When MgCdZn3Te5 [Imm2] is calculated with MS0, the electron effective mass m* is 0.11 m_e.

When Fr2Na3LiP2 [Pm] is calculated with r²SCAN, the electron effective mass m* is 0.14 m_e.

When CsRbAg6Te4 [C2/m] is calculated with HISS, the electron effective mass m* is 0.65 m_e.

We ran GGA-PBEsol on Sr5N2Se2 [C2/m] and found that its electron effective mass m* is 0.24 m_e.

When Cu2CdSiS4 [I-42m] is calculated with r²SCAN+SOC, the electron effective mass m* is 0.21 m_e.

When Ga2TeS [P2/m] is calculated with r²SCAN+D3(BJ), the electron effective mass m* is 0.23 m_e.

We ran GGA-PBEsol on Ca2WO3F4 [Cc] (remark: doubtful) and found that its electron effective mass m* is 2.32 m_e.

When Cs3Ag2I [C2/c] is calculated with WC (remark: doubtful), the electron effective mass m* is 0.69 m_e.